{"compound": "MnNiCoPd", "space_group": "P4mm", "method": "DFT (PBEsol)", "density of states N(E) averaged over approximately E_F ± 0.2 eV [states/eV per atom]": 1.008, "average v_F [10⁵ m/s]": 2.501, "spin polarisation near the Fermi level [%]": -63.83, "largest single-site spin moment (m_max) [Bohr magnetons]": 3.474, "orientationally averaged unscreened plasma frequency [eV]": 5.325, "in-plane Drude plasma frequency [eV]": 5.527}
{"compound": "Fe2PtNi5", "space_group": "#123", "method": "DFT (PBEsol)", "total magnetic moment per atom [μB per atom]": 1.19}
{"compound": "AgP2BiSe6", "system": "freestanding sheet, biaxial strain ε_∥ = +1.5%", "method": "GLLB-SC", "calculated min. direct gap [eV]": 2.785}
{"compound": "Zr5Te2Se2", "space_group": "C2/m", "system": "+1% biaxial strain in the (100) plane", "method": "DFT-LDA", "calculated VBM–CBM gap [eV]": 0.00}
{"compound": "Fe2Pt3Co3", "space_group": "#99", "method": "SevenNet-l3i5 (machine-learned potential)", "bulk modulus B [GPa]": 221}
{"compound": "Mg2CdZnO4", "space_group": "#160", "method": "SevenNet-l3i5 (machine-learned potential)", "second-order elastic constant C44 [GPa]": 57.89, "Hill-averaged Poisson ratio": 0.308, "longitudinal wave speed c_L in a polycrystal [km s⁻¹]": 6.509, "polycrystalline transverse sound velocity [km s⁻¹]": 3.426, "Debye temperature from elastic constants [K]": 517.2}
{"compound": "MnCoPt3Ni3", "space_group": "#25", "method": "PET-OMat-S (machine-learned potential)", "minimum optical phonon frequency ω_min at the Γ point (imaginary modes negative) [cm-1]": 84.60}
{"compound": "CsSrGa4H4", "space_group": "#10", "method": "DFT (PBEsol)", "electronic DOS g(E_F) [states/eV per atom]": 0.141}